Simulation summary

Calculations on Na2MgSbI [P4/nmm, #129] with HSE06 with spin-orbit coupling yield a calculated band gap of 1.60 eV.
With HSE06, we obtain for AgAl15O24 [R3, #146] a calculated band gap of 2.39 eV.
Calculations on BeInAl2AsSe4 [P1, #1] with r2SCAN yield a calculated band gap of 2.53 eV.
Calculations on NaAgGa2O4 [P21, #4] with HSE06 yield a calculated band gap of 2.59 eV.